| formula | space group | case | theory | remark | result |
|---|---|---|---|---|---|
| corundum (Al2O3) | - | lanthanum–yttrium complex (La_Al–Y_Al), charge 0 | r2SCAN meta-GGA | such values missed their lab check | O 1s ΔBE (initial state, defective minus perfect crystal, 2-atom average at 3.0 Å from the defect center) -0.51 eV; O 1s binding energy shift relative to defect-free bulk in the initial-state approximation (single atom 3.3 Å from the defect centre) 0.32 eV; O 1s binding energy shift relative to defect-free bulk in the initial-state approximation (single atom 3.5 Å from the defect centre) -0.38 eV; initial-state O 1s core-level binding energy shift relative to pristine bulk for an atom 3.6 Å from the defect center (3rd highest value among 3 inequivalent site types at that distance) -0.45 eV; initial-state O 1s core-level binding energy shift relative to the pristine crystal for an atom 3.6 Å from the defect center (2nd highest value among 3 inequivalent site types at that distance) -0.26 eV; O 1s binding energy shift from the defect-free crystal in the initial-state approximation, for one atom 3.6 Å from the defect centre (highest value of 3 site types at this distance) 0.39 eV |
| monoclinic ZrO2 | - | gold at the zirconium position (Au_Zr), charge -3 | r2SCAN meta-GGA | such values missed their lab check | O 1s binding energy shift relative to defect-free bulk in the initial-state approximation (single atom 2.0 Å from the defect centre) -0.16 eV; O 1s binding energy shift relative to defect-free bulk in the initial-state approximation (single atom 2.2 Å from the defect centre) -0.25 eV; O 1s binding energy shift relative to defect-free bulk in the initial-state approximation (single atom 2.4 Å from the defect centre) -0.95 eV; O 1s binding energy shift relative to defect-free bulk in the initial-state approximation (single atom 2.5 Å from the defect centre) -0.97 eV; O 1s ΔBE (initial state, defective minus perfect crystal, 2-atom average at 2.8 Å from the defect center) -1.00 eV; O 1s binding energy shift relative to defect-free bulk in the initial-state approximation (single atom 3.0 Å from the defect centre) -1.14 eV |
| baddeleyite-type HfO2 | - | niobium–fluorine complex (Nb_Hf–F_i), charge 0 | r2SCAN meta-GGA | such values missed their lab check | O 1s binding energy shift relative to defect-free bulk in the initial-state approximation (single atom 1.1 Å from the defect centre) 0.52 eV; O 1s binding energy shift relative to defect-free bulk in the initial-state approximation (single atom 2.0 Å from the defect centre) 0.07 eV; O 1s binding energy shift relative to defect-free bulk in the initial-state approximation (single atom 2.2 Å from the defect centre) 0.34 eV; initial-state O 1s BE shift vs. pristine bulk (one atom at 2.6 Å from the defect center, lower-valued of 2 distinct environments there) -0.39 eV; initial-state O 1s core-level shift (CLS, binding-energy scale) from pristine bulk for one atom in the shell 2.6 Å from the defect center, higher in value of the shell's 2 site classes 0.35 eV; O 1s binding energy shift relative to defect-free bulk in the initial-state approximation (single atom 3.1 Å from the defect centre) -0.09 eV |
| hafnium zirconium oxide HfZrO4 | Pc | tantalum–vacancy complex (Ta_Hf–V_Hf), polar orthorhombic phase, Hf and Zr in alternate (001) planes, charge -3 | r2SCAN meta-GGA | such values missed their lab check | O 1s binding energy shift relative to defect-free bulk in the initial-state approximation (single atom 1.3 Å from the defect centre) -0.56 eV; O 1s binding energy shift relative to defect-free bulk in the initial-state approximation (single atom 1.4 Å from the defect centre) -0.69 eV; O 1s binding energy shift relative to defect-free bulk in the initial-state approximation (single atom 2.5 Å from the defect centre) -0.90 eV; O 1s binding energy shift relative to defect-free bulk in the initial-state approximation (single atom 2.7 Å from the defect centre) -0.20 eV; O 1s binding energy shift relative to defect-free bulk in the initial-state approximation (single atom 2.9 Å from the defect centre) -0.20 eV; O 1s binding energy shift relative to defect-free bulk in the initial-state approximation (single atom 3.0 Å from the defect centre) -0.11 eV |
| cubic Y2O3 | - | hafnium–hydrogen complex (Hf_Y–H_i), charge 0, on the Y site with 6 O at 2.28 Å | r2SCAN meta-GGA | such values missed their lab check | O 1s binding energy shift relative to defect-free bulk in the initial-state approximation (single atom 3.6 Å from the defect centre) 0.34 eV; O 1s binding energy shift relative to defect-free bulk in the initial-state approximation (single atom 3.8 Å from the defect centre) -0.19 eV; O 1s binding energy shift relative to defect-free bulk in the initial-state approximation (single atom 4.1 Å from the defect centre) -0.22 eV; O 1s binding energy shift relative to defect-free bulk in the initial-state approximation (single atom 4.2 Å from the defect centre) 0.36 eV |
| hexagonal La2O3 | - | hafnium–yttrium complex (Hf_La–Y_La), charge +1, on the O site with 4 La at 2.37 to 2.45 Å | r2SCAN meta-GGA | such values missed their lab check | O 1s binding energy shift relative to defect-free bulk in the initial-state approximation (single atom 1.3 Å from the defect centre) 0.25 eV; O 1s ΔBE (initial state, defective minus perfect crystal, 2-atom average at 2.2 Å from the defect center) 0.22 eV; O 1s ΔBE (initial state, defective minus perfect crystal, 2-atom average at 2.6 Å from the defect center) 0.34 eV; O 1s binding energy shift relative to defect-free bulk in the initial-state approximation (single atom 2.9 Å from the defect centre) -0.19 eV; O 1s binding energy shift relative to defect-free bulk in the initial-state approximation (single atom 3.1 Å from the defect centre) 0.35 eV; O 1s binding energy shift relative to defect-free bulk in the initial-state approximation (single atom 4.5 Å from the defect centre) -0.14 eV |